First-principles data

Task: estimate the scalar-relativistic ωB97M-V result for the isolated neutral Ge–Mo diatomic system (energies in the center-of-mass system, collision at zero impact parameter, lowest state found) (remark: not checked against measurements).
Answer: r_min(E = 1000 eV) 0.617 Å and r_min(E = 3000 eV) 0.4417 Å

Task: estimate the scalar-relativistic r2SCAN result for the isolated neutral Nb–Sn diatomic system (energies in the center-of-mass system, collision at zero impact parameter, lowest state found) (remark: not checked against measurements).
Answer: r_min(E = 1 eV) 2.046 Å, r_min(E = 3 eV) 1.945 Å, r_min(E = 10 eV) 1.753 Å, r_min(E = 30 eV) 1.507 Å, r_min(E = 100 eV) 1.212 Å and r_min(E = 300 eV) 0.944 Å

Q: What does scalar-relativistic Hartree-Fock give for the isolated neutral F–Tl diatomic system (energies in the center-of-mass system, collision at zero impact parameter, lowest state found) (remark: not checked against measurements)?
A: The r_min(E = 300 eV) is 0.741 Å, the r_min(E = 1000 eV) is 0.521 Å and the r_min(E = 3000 eV) is 0.3529 Å.

Task: estimate the scalar-relativistic LDA result for the isolated neutral Co–Nb diatomic system (energies in the center-of-mass system, collision at zero impact parameter, lowest state found) (remark: not checked against measurements).
Answer: r_min(E = 1000 eV) 0.596 Å and r_min(E = 3000 eV) 0.4166 Å

Q: What does scalar-relativistic ωB97M-V give for the isolated neutral Al–Zn diatomic system (energies in the center-of-mass system, collision at zero impact parameter, lowest state found) (remark: not checked against measurements)?
A: The r_min(E = 1 eV) is 2.017 Å, the r_min(E = 3 eV) is 1.790 Å, the r_min(E = 10 eV) is 1.478 Å, the r_min(E = 30 eV) is 1.170 Å, the r_min(E = 100 eV) is 0.892 Å and the r_min(E = 300 eV) is 0.680 Å.

Task: estimate the scalar-relativistic r2SCAN result for the isolated neutral Sc–Ba diatomic system (energies in the center-of-mass system, collision at zero impact parameter, lowest state found) (remark: not checked against measurements).
Answer: r_min(E = 1 eV) 2.212 Å, r_min(E = 3 eV) 2.022 Å, r_min(E = 10 eV) 1.755 Å, r_min(E = 30 eV) 1.474 Å, r_min(E = 100 eV) 1.149 Å and r_min(E = 300 eV) 0.873 Å

Task: estimate the scalar-relativistic PBE0 result for the isolated neutral N–Hf diatomic system (energies in the center-of-mass system, collision at zero impact parameter, lowest state found) (remark: not checked against measurements).
Answer: r_min(E = 300 eV) 0.655 Å, r_min(E = 1000 eV) 0.4553 Å and r_min(E = 3000 eV) 0.3066 Å

Q: What does scalar-relativistic LDA give for the isolated neutral Sc–Xe diatomic system (energies in the center-of-mass system, collision at zero impact parameter, lowest state found) (remark: not checked against measurements)?
A: The r_min(E = 1 eV) is 2.371 Å, the r_min(E = 3 eV) is 2.118 Å, the r_min(E = 10 eV) is 1.810 Å, the r_min(E = 30 eV) is 1.505 Å, the r_min(E = 100 eV) is 1.164 Å and the r_min(E = 300 eV) is 0.876 Å.

Q: What does scalar-relativistic Hartree-Fock give for the isolated neutral N–Ti diatomic system (energies in the center-of-mass system, collision at zero impact parameter, lowest state found) (remark: not checked against measurements)?
A: The r_min(E = 3 eV) is 1.290 Å, the r_min(E = 10 eV) is 1.114 Å, the r_min(E = 30 eV) is 0.933 Å, the r_min(E = 100 eV) is 0.729 Å, the r_min(E = 300 eV) is 0.545 Å and the r_min(E = 1000 eV) is 0.3455 Å.

Task: estimate the scalar-relativistic MP2 result for the isolated neutral Fe–Ge diatomic system (energies in the center-of-mass system, collision at zero impact parameter, lowest state found) (remark: not checked against measurements; less sure, as one determinant describes the pair poorly).
Answer: r_min(E = 3 eV) 1.681 Å and r_min(E = 30 eV) 1.232 Å

Q: What does scalar-relativistic MP2 give for the isolated neutral Si–Ti diatomic system (energies in the center-of-mass system, collision at zero impact parameter, lowest state found) (remark: not checked against measurements)?
A: The r_min(E = 3000 eV) is 0.2838 Å.

Task: estimate the scalar-relativistic CCSD(T) result for the isolated neutral Zr–Sn diatomic system (energies in the center-of-mass system, collision at zero impact parameter, lowest state found) (remark: not checked against measurements).
Answer: r_min(E = 1 eV) 2.088 Å, r_min(E = 30 eV) 1.521 Å, r_min(E = 100 eV) 1.214 Å, r_min(E = 300 eV) 0.944 Å and r_min(E = 1000 eV) 0.699 Å